Computed values

(101)-oriented alpha-cristobalite SiO<sub>2</sub> with 4.9 Q3 Si-OH surface sites per nm², band of the symmetric Mo-Cl stretch of Cl bonded to Mo (one mode per cell) at the reacting site before the step O-MoCl4* + N2H4 → O-MoCl3(NHNH2)* + HCl (earlier: MoCl5 binds at O-H and loses Cl as HCl), 1.6 nm² cell; PBEsol; mean length of the stretching bonds: 2.244 Å